LAK on r2SCAN geometries predicts that an In atom (bonded to 6 O at 2.09 to 2.41 Å) in amorphous InGaZnO4 with a low mass density of 5.53 g cm⁻³ (defect-free, melt-quenched sample 4) (remark: such values missed their lab check, which had only other elements; a learned potential made the glass) has a ¹¹⁵In C_Q of -143 MHz.

LAK on r2SCAN geometries predicts that an In atom (bonded to 6 O at 2.10 to 2.29 Å) in amorphous In-Ga-Zn-O (In:Ga:Zn = 10:1:1) (defect-free, melt-quenched sample 4) (remark: such values missed their lab check, which had only other elements; a learned potential made the glass) has a ¹¹⁵In C_Q of -140 MHz.

HSE06 on r2SCAN geometries gives an In atom (bonded to 6 O; to 5 O without the defect; 3.93 Å from the defect) at interstitial H (charge -1; as H on metal; nearest metals In at 1.9 Å, In at 1.9 Å, Zn at 3.5 Å, Zn at 3.5 Å and In at 3.6 Å) in amorphous In-Ga-Zn-O (In:Ga:Zn = 4:2:3) (remark: such values missed their lab check, which had only other elements; a learned potential made the glass; usually not the lowest form at this charge; includes a lasting rearrangement of the glass; the sign means little, as η is near 1) a ¹¹⁵In C_Q of -102 MHz.

r2SCAN with semicore states predicts that an In atom (bonded to 6 O at 2.07 to 2.28 Å) in amorphous In2O3 (defect-free, melt-quenched sample 4) (remark: such values missed their lab check, which had only other elements; a learned potential made the glass) has a ¹¹⁵In C_Q of -196 MHz.